Calculated properties

compound; space group; system; method; remark; result
CdTeMoO6; P-421m; sheet, 2 layers; PBE+D3(BJ); -; cleavage energy Ecl 0.53 J/m^2
CdSnSb2; R3m; -; PET-OMat-S (machine-learned potential); -; lowest zone-center optical phonon frequency (negative if imaginary) 20.29 1/cm
NbWTa2S6Se2; Pm; -; PBE+D3(BJ); -; volume per atom 19.2 Å3/atom
scandium aluminate (ScAlO3); C2/m; (100) surface plane, 18.5 Å thick; DFT (LDA); -; VBM depth below vacuum 6.78 eV
TiMo(100) surface; Cmmm; 4.7 Å thick; PET-MAD-S 1.6 (machine-learned potential); -; surface formation energy 2.69 J/m^2
ordered Mg0.5Hg0.25Zn0.25O(010) surface; Amm2; 15.9 Å thick; DFT-PBE; -; electron affinity (EA) 5.09 eV
B1 lutetium monoselenide(110) surface; -; 4.0 Å thick; PBE+D4; -; density of states N(E) averaged over approximately EF ± 0.2 eV 1.023 states/eV per atom
AuAg(11-20) surface; P-6m2; 10.1 Å thick; EAM (force field); -; surface formation energy 1.12 J/m^2
YSc2N3; C2/m; Ti substituting for Sc (site 1 of 3), 1 in 8; PET-OMat-S (machine-learned potential); -; energy of substitution 0.47 eV
rubidium cadmium fluoride (RbCdF3); Pm-3m; -; revPBE+D3; -; volume per atom 18.6 Å3/atom
η-Ta2N3; Pnma; (100) surface, 8.2 Å film; MACE-MPA-0 (machine-learned potential); -; surface formation energy 1.76 J/m^2
Zr3MoC4; R-3m; -; rev-vdW-DF2; doubtful: it includes the strain energy of another functional's geometry; formation energy per atom -0.75 eV atom⁻¹